{"compound": "gaseous SnClBr3⁻", "system": "doublet, anion of: tribromochlorotin", "method": "ωB97X-D3(BJ)", "Sn-Cl distance [Å]": 2.384, "shortest Sn-Br distance (center to ligand) [Å]": 2.544, "longest Sn-Br distance (center to ligand) [Å]": 2.648, "smallest Br-Sn-Br angle [degrees]": 104, "largest Br-Sn-Br angle [degrees]": 142, "Br-Sn-Cl angle [degrees]": 100}
{"compound": "gaseous SnCl2(OH)⁻", "system": "singlet, anion of: dichloro(hydroxo)tin", "method": "ωB97X-D3(BJ)", "Sn-Cl distance (center to ligand) [Å]": 2.484, "Sn-O distance [Å]": 2.019, "Cl-Sn-Cl angle [degrees]": 94, "Cl-Sn-O angle [degrees]": 95}
{"compound": "gas-phase reaction SnCl2 + N2H4 → Sn(NH2NH)Cl + HCl", "method": "ωB97X-D3(BJ)", "Sn-Cl distance (reacting bond in the first reactant) [Å]": 2.35, "Sn-Cl Mayer bond order (reacting bond in the first reactant)": 1.01, "Hirshfeld charge on the Sn in the first reactant [e]": 0.49, "H-N distance (reacting bond in the second reactant) [Å]": 1.02, "H-N Mayer bond order (reacting bond in the second reactant)": 0.99}
{"compound": "gaseous SnClBr⁺", "system": "doublet, cation of: bromochlorotin", "method": "ωB97X-D3(BJ)", "Sn-Cl distance [Å]": 2.255, "Sn-Br distance [Å]": 2.402, "Br-Sn-Cl angle [degrees]": 120}
{"compound": "gaseous SnClI", "system": "name: chloroiodotin", "method": "ωB97X-D3(BJ)", "Sn-Cl distance [Å]": 2.352, "Sn-I distance [Å]": 2.667, "Cl-Sn-I angle [degrees]": 98}
{"compound": "gaseous SnCl3Br", "method": "PBE0-D3(BJ)", "Sn-Cl distance (centre to ligand) [Å]": 2.294, "Sn-Br distance (centre to ligand) [Å]": 2.433, "intrinsic atomic orbital charge on the central Sn [e]": 1.24, "Bader charge on the central Sn [e]": 2.00}
{"compound": "saddle point for the gas-phase SnCl4 + SiH4 → Sn(SiH3)Cl3 + HCl silylation reaction", "system": "singlet reaction channel", "method": "ωB97X-D3(BJ)", "Sn-Cl distance (breaking bond) [Å]": 2.61, "Sn-Cl Mayer bond order (breaking bond)": 0.57, "H-Si distance (breaking bond) [Å]": 1.79, "H-Si Mayer bond order (breaking bond)": 0.36, "Sn-Si distance (forming bond) [Å]": 2.79, "Sn-Si Mayer bond order (forming bond)": 0.53}
{"compound": "gaseous SnCl⁻", "system": "triplet, anion of: tin monochloride", "method": "ωB97X-D3(BJ)", "Sn-Cl distance [Å]": 2.513}